Computed values

| Crystal | System | Theory | Remark | Result |
|---|---|---|---|---|
| a free-standing (111) film of 5 cation layers cut from cubic P-43m HfO2 | at -3% biaxial strain, bare, held to its symmetry | one-shot HSE06 on r²SCAN+rVV10 orbitals and geometries | not checked against measurements | relative energy of the identically strained bulk counterpart (unstrained monoclinic P21/c bulk taken as zero) 232.1 meV per cation |
| InGaZnO4 in the amorphous state | Ga atom (bonded to 4 O; 3.16 Å from the defect) at an O vacancy (charge +2; the missing O was bonded to 2 In and 2 Zn; nearest metals Zn at 2.1 Å, In at 2.3 Å, In at 2.4 Å, Zn at 2.6 Å and Ga at 3.2 Å) | r²SCAN | such values missed their lab check; a learned potential made the glass | ⁷¹Ga QCC (C_Q) 26.8 MHz; quadrupole asymmetry parameter η 0.26 |